Computed values

Crystal	Space group	Case	Theory	Calculated band gap [eV]	experimental value
Mg₈Hf₃ZrPb₄	I4/mmm	-	HISS	0.0	-
V₃Zn₂N(001) surface	P4₁32	8.1 Å thick film	r2SCAN+rVV10	0.0	-
ZrCuGa	F-43m	(110) surface, 6.3 Å film	DFT (PBEsol)	0.0	-
InAlPSb(11-20) surface	R3m	10.5 Å thick film	HSEsol+SOC	0.9	-
stannite-type Cu₂HgGeS₄(100) surface	-	8.2 Å thick film	HSE06 hybrid DFT	0.0	bulk Cu2HgGeS4 (high-temperature orthorhombic, Pmn21): band gap = 1.6 eV
NbNi3	R-3m	(0001) surface, 6.4 Å film	HSE12	0.0	-
K₄ThO₄	C2/m	-	HSE06 hybrid DFT	2.5	-
Hf₄Zr₈AgAu₃	I4/mmm	-	DFT (PBEsol)	0.0	-
MgLa₂FeSe₃S₃	R3	-	HSE06 hybrid DFT	0.0	-
YCuBi2	P4/nmm	(100) surface, 9.0 Å film	HSE06 hybrid DFT	0.0	-
NaSO₂	P2/c	-	HSE06 hybrid DFT	3.5	-
ordered Zr₀.₈Ti₀.₂C(001) surface	I4/mmm	11.5 Å thick film	HSE06 hybrid DFT	0.0	-
Zr₂SnMo₃Se₁₂	P312	-	r2SCAN+rVV10	0.0	-
Pd3Au3Cu2	Immm	-	HSE12	0.0	-
CdHg₄Se₂S₃	C2	-	DFT (PBEsol)	0.0	-
CaMgP₂TeSe₅	P1	-	PBE0	3.3	-
Ir₄Bi₄TeS₃	R3	-	M06-HF	5.4	-
Y₃PSb₂	Fmmm	-	DFT-LDA	0.0	-
Ag₅BiTe₆(010) surface	C2/m	18.6 Å thick film	r2SCAN+SOC	0.0	-
Li2HfBr6	P-31m	-	DFT-LDA	3.2	-
BaAg₅Zn₂	Immm	-	HSE06 hybrid DFT	0.0	-
Co₂NiCu₂(10-11) surface	R-3m	8.5 Å thick film	DFT (PBEsol)	0.0	-
Sr₃BiS₄(100) surface	I4/mmm	6.0 Å thick film	HSE06 hybrid DFT	0.0	-
CsSnF3	Pnma	(010) surface, 6.8 Å film	HISS+SOC	3.9	-